Simulation summary

r²SCAN predicts that Y2GaSbO7 in Imma has an effective hole mass parallel to a of 0.85 m0, a hole mass along the b-axis of 2.1 m0 and a hole effective mass along c of 4.5 m0.

r2SCAN+U predicts that rhombohedral Ag2MgMn2O6 in R-3 has an in-plane (ab) hole effective mass of 2.1 m0 and a hole effective mass along c of 2.7 m0.

r²SCAN predicts that the 119Sn Mössbauer spectrum of SrIn2Sn2 in I4/mmm has a Sn isomer shift δ (vs. CaSnO3 or SnO2) of 2.43 mm/s, a quadrupole splitting ΔEQ of Sn of 1.19 mm/s, a Sn-site Vzz of -14.4 ×10²¹ V/m² and an electric field gradient asymmetry η at the tin nucleus of 0.00.

r2SCAN+rVV10 predicts that monoclinic CsCuZrBr6 in C2 has a shortest Cu–Br bond length of 2.37 Å, a shortest Zr–Br bond length of 2.61 Å and a shortest Cs–Br bond length of 3.48 Å.

r2SCAN+rVV10 predicts that triclinic C9H12ClCuN5O6 in P-1 has a Cl-site Vzz of 34.4 ×10²¹ V/m², an electric field gradient asymmetry η at the chlorine nucleus of 0.20, an absolute value of eQV_zz/h at the chlorine nucleus of 67.9 MHz and a max. NQR freq. (Cl) of 34.2 MHz.

r2SCAN+U predicts that orthorhombic Mg14CoVO16 in Pmmm has a stiffness coefficient c11 of 318 GPa, a stiffness coefficient c12 of 94.8 GPa, a stiffness coefficient c13 of 95.7 GPa, a stiffness coefficient c22 of 316 GPa, a stiffness coefficient c23 of 98.7 GPa and a stiffness coefficient c33 of 314 GPa.

r²SCAN predicts that tetragonal Ba5Au2Ga in I4/mcm has a shortest Au–Au bond length of 3.00 Å, a shortest Ba–Au bond length of 3.45 Å and a shortest Ba–Ga bond length of 3.70 Å.

r2SCAN+rVV10 gives triclinic C13H20Br2O5 in P1 a stiffness coefficient c45 of 0.5 GPa, a stiffness coefficient c46 of -1.7 GPa and a stiffness coefficient c56 of 0.0 GPa.